First-principles data

Calculations on an In atom (bonded to 6 O at 2.10 to 2.27 Å) in glassy InGaZnO4 (sample 6, generated by quenching, no defect introduced) with r²SCAN (remark: such values missed their lab check, which had only other elements; a learned potential made the glass) yield a C_Q(¹¹⁵In) of -159 MHz and a quadrupolar asymmetry of 0.36.